r2SCAN meta-GGA run on CrLiRb₂Br₆ [#164], Na incorporated on the Rb sublattice, site fraction 1/6 finished: unit cell dimension a = 7.380 Å, lattice parameter c = 6.417 Å, ⟨d⟩ from the doped site to its 9 NNs = 3.507 Å, per-atom volume change ΔV/V_0 = -0.299 %
GGA-PBEsol run on Ga₂Sr₅(0 0 1) surface [#15], d_slab = 4.0 Å finished: electronic DOS in a window of about ±0.2 eV centered on the Fermi energy = 1.520 states/eV per atom
HISS run on SnV(101̄0) surface [#191], d_slab = 12.5 Å finished: vacuum work function = 4.08 eV
GGA-PBEsol run on Ba2OHI [C2/m], (100) surface, 12.2 Å film finished: ionization potential (IP) = 4.51 eV
r2SCAN meta-GGA run on In4GaAs5 [I-4], (100) surface, 4.7 Å film finished: mean nearest-neighbour (NN) spacing = 2.587 Å, film thickness t from the outermost nuclear positions = 4.052 Å, smallest interatomic separation = 2.403 Å
r2SCAN meta-GGA run on B₄P₃Sb [#38] finished: computed width of the largest electronic gap close to E_F = 0.581 eV, computed gap between the highest occupied and lowest unoccupied levels = 0.581 eV
HSE06 hybrid DFT run on GaZn₈Au₆(0001) surface [#148], d_slab = 10.7 Å finished: electronic DOS in a window of about ±0.2 eV centered on the Fermi energy = 0.311 states/eV per atom
MS0 run on MoTa₇Si₄ [#74], two solute atoms far from each other (remark: doubtful: it includes the strain energy of another functional's geometry) finished: pairwise interaction energy ΔE_int (positive = repulsive) = -0.019 eV